First-principles data

compound & system & theory & remark & H(298 K) − ΣH(free reactants, 298 K) [kJ mol⁻¹] \\
\hline
reactant complex for gas-phase oxidative addition of CH3CH2I to Mo(CO)5 to give Mo(C2H5)I(CO)5 & singlet spin state & PBE0-D3(BJ)//ωB97X-D3(BJ) & not checked against measurements & -99.2 \\
reactant complex of the gas-phase reaction Al(CH3CH(CH3)O)(CH3)2 + HOSiH2OSiH2OH → Al(OSiH2OSiH2OH)(CH3CH(CH3)O)(CH3) + CH4 & singlet; second reactant: a molecular model of a pair of neighbouring silanols; surface modeled: silica & PW6B95-D3(BJ)//ωB97X-D3(BJ) & not checked against measurements & -124.0 \\
reactant complex of the gas-phase reaction HfCpCl3 + SiF(OH)(OSiH3)2 → Hf(OSiF(OSiH3)2)Cl3 + CpH & singlet; second reactant: a molecular model of a silanol beside a fluoride; surface modeled: silica & PBE0-D3(BJ)//ωB97X-D3(BJ) & not checked against measurements & -53.3 \\
product complex of the gas-phase reaction HfCp2Cl2 + cyclo[NHSiH2NHSiH2] → Hf(cyclo[NSiH2NHSiH2])Cp2Cl + HCl & singlet; second reactant: a molecular model of a silazane ring of two Si; surface modeled: silicon nitride & r²SCAN-D4//ωB97X-D3(BJ) & not checked against measurements; a structure keeps a stray imaginary mode & 32.5 \\
product complex of the gas-phase protolysis Al(CH3CH(CH3)O)(CH3)2 + HI → Al(CH3)2I + CH3CH(CH3)OH & spin-zero state & r²SCAN-D4//ωB97X-D3(BJ) & not checked against measurements & -119.0 \\
an intermediate of the gas-phase reaction Si(OCH3)3(CH2CH2CH3) + cyclo[OSiH2OSiH2OSiH2] → Si(OCH3)2(CH2CH2CH3)(OSiH2OSiH2OSiH2OCH3) & singlet, with both the old and the new bonds; second reactant: a molecular model of a siloxane ring of three Si; surface modeled: silica & PW6B95-D3(BJ)//ωB97X-D3(BJ) & not checked against measurements & 22.6 \\
product complex for the gas-phase ligand-exchange reaction ZnCl$_{2}$ + AlI$_{3}$ → ZnClI + AlClI$_{2}$ & spin-zero state & ωB97M-V//ωB97X-D3(BJ) & not checked against measurements & -155.0 \\
product complex of the gas-phase protolysis Rh(CH2CHCH2)3 + (CH3)3CNH2 → Rh((CH3)3CNH)(CH2CHCH2)2 + CH3CHCH2 & spin-zero state & PW6B95-D3(BJ)//ωB97X-D3(BJ) & not checked against measurements & 51.5 \\
AlH(CH$_{3}$)$_{2}$···H pre-reaction complex for gas-phase abstraction leading to AlH(CH$_{2}$)(CH$_{3}$) + H$_{2}$ & total electron spin 1/2 & PBE0-D3(BJ)//ωB97X-D3(BJ) & not checked against measurements & -50.4 \\
gas-phase adduct of WCl$_{5}$ with SiH$_{3}$N(CH$_{3}$)$_{2}$ preceding ligand exchange to W(N(CH$_{3}$)$_{2}$)Cl$_{4}$ and SiH$_{3}$Cl & total electron spin 1/2 & PW6B95-D3(BJ)//ωB97X-D3(BJ) & not checked against measurements; strong spin-orbit coupling is left out & -83.6 \\
reactant adduct of the vapor-phase abstraction step ScCl$_{3}$ + SiCl$_{3}$ → ScCl$_{2}$ + SiCl$_{4}$ & total electron spin 1/2 & PW6B95-D3(BJ)//ωB97X-D3(BJ) & not checked against measurements & -67.7 \\
reactant complex (RC) for the ligand-exchange reaction MoOF4 + AlCl3 → MoOClF3 + AlCl2F in the gas phase & singlet spin state & PBE0-D3(BJ)//ωB97X-D3(BJ) & not checked against measurements & -52.8 \\
the reactant complex of the gas-phase protolysis MoO2F2 + HCOOH → MoO2(HCOO)F + HF & singlet & PBE0-D3(BJ)//ωB97X-D3(BJ) & not checked against measurements & -60.0 \\
reactant complex of the gas-phase reaction HfCp2Cl2 + Si(OH)2(OSiH3)2 → Hf(OSi(OH)(OSiH3)2)Cp2Cl + HCl & singlet; second reactant: a molecular model of a geminal silanol; surface modeled: silica & PW6B95-D3(BJ)//ωB97X-D3(BJ) & not checked against measurements & -43.4 \\
intermediate of the gas-phase ligand exchange Co(tmeda)Cl2 + AlH3 → CoH(tmeda)Cl + AlH2Cl & quartet, with both the old and the new bonds; tmeda: tetramethylethylenediamine & ωB97M-V//ωB97X-D3(BJ) & not checked against measurements & -119.5 \\
intermediate of the gas-phase oxygen transfer WO3 + CO → WO2 + CO2 & spin singlet, original and newly formed bonds coexisting & r²SCAN-D4//ωB97X-D3(BJ) & not checked against measurements & -107.6 \\